[r2SCAN] Zr4PdZn3 in No. 123: ε2^inter(0.5 eV) = 45, ε2^inter(0.75 eV) = 41, ε2^inter(1 eV) = 49, ε2^inter(1.25 eV) = 35, ε2^inter(1.5 eV) = 25, ε2^inter(2 eV) = 22
[r2SCAN+rVV10] CuSbTe in No. 12: ε2^inter(3 eV) = 16, ε2^inter(5 eV) = 11
[r2SCAN+rVV10] KEuGeS4 in No. 4: ε2^inter(3 eV) = 0.09, ε2^inter(5 eV) = 4.0
[r2SCAN] Pd5GeBi in No. 123: ε2^inter(0.5 eV) = 67, ε2^inter(0.75 eV) = 47, ε2^inter(1 eV) = 38, ε2^inter(1.25 eV) = 33, ε2^inter(1.5 eV) = 33, ε2^inter(2 eV) = 20
[r2SCAN] YPdAl3 in No. 11: ε2^inter(0.5 eV) = 50, ε2^inter(0.75 eV) = 42, ε2^inter(1 eV) = 30, ε2^inter(1.25 eV) = 25, ε2^inter(1.5 eV) = 22, ε2^inter(2 eV) = 23
[r2SCAN] Mg2IrAg in No. 123: ε2^inter(0.5 eV) = 39, ε2^inter(0.75 eV) = 37, ε2^inter(1 eV) = 32, ε2^inter(1.25 eV) = 21, ε2^inter(1.5 eV) = 19, ε2^inter(2 eV) = 17
[r2SCAN+rVV10] AuSb4 in No. 14: ε2^inter(3 eV) = 21, ε2^inter(5 eV) = 5.9
[r2SCAN] Ba4Ag2O in No. 139: ε2^inter(0.5 eV) = 29, ε2^inter(0.75 eV) = 36, ε2^inter(1 eV) = 22, ε2^inter(1.25 eV) = 8.9, ε2^inter(1.5 eV) = 5.9, ε2^inter(2 eV) = 4.6
[r2SCAN] Mn4GeC2As in No. 187: ε2^inter(3 eV) = 19, ε2^inter(5 eV) = 12
[r2SCAN+rVV10] zinc-blende gallium bismuthide in No. 216: ε2^inter(3 eV) = 16, ε2^inter(5 eV) = 9.6
[r2SCAN] CaHfZr2N4 in Imma: ε2^inter(3 eV) = 2.5, ε2^inter(5 eV) = 4.1
[r2SCAN] Zr4SnC3 in P63/mmc: ε2^inter(3 eV) = 12, ε2^inter(5 eV) = 10